When NbAlN (space group P4/nmm) is calculated with MACE-MPA-0 (machine-learned potential), the atomic volume is 12.3 A^3/atom.